* tetragonal lead titanate in #99, substitutional carbon impurity at the oxygen site (1-fold site), 1 in 18: r2SCAN+rVV10 energy of substitution 8.13 eV
* BaSn3O4 in P-62c, Li substituting for Sn, 1 in 12: r2SCAN energy of substitution 0.20 eV
* monoclinic Ga2AlN3 in #9, substitutional phosphorus impurity at the nitrogen site (site 2 of 3), 1 in 24: r2SCAN energy of substitution 2.92 eV
* zinc silicate-II, substitutional scandium impurity at the zinc site, 1 in 8: PET-OMAD-S (machine-learned potential) energy of substitution -3.13 eV